Simulation summary

At the level of a mean-field microkinetic model on rev-vdW-DF2 (worse than guessing on published processes), thermal ALD of Ru on Ru(0001) using Ru(chd)(CO)3 and CH3CH2OH (doses: 10 Pa for 2 s then 100 Pa for 10 s, with 5 s purges, chd: 1,3-cyclohexadiene) (remark: this model missed its lab check; the model has no sink for the precursor's carbon, so any that stays limits growth; by-products leave only because the model's crowding weakens their binding; unlimited, CVD-like growth from an endless supply of gas, with solid C favoured; not yet steady) shows a net growth per cycle (GPC) of Ru at 200 °C of 3.8 atoms/nm², a net growth per cycle (GPC) of Ru at 300 °C of 18 atoms/nm² and a net growth per cycle (GPC) of Ru at 400 °C of 20000 atoms/nm².